DFT results

- interstitial H in amorphous InGaZnO4 (cooled at 3 K/ps), 168-atom sample no. 1, Fermi level at the conduction band minimum, against ½H2: DD-PBE0 (remark: a learned potential made the glass; the activation energy is too high, to judge by measurements; corrected for the glass's own relaxation) E_f + E_m (lowest formation energy, long-range migration barrier), q = +1 0.72 eV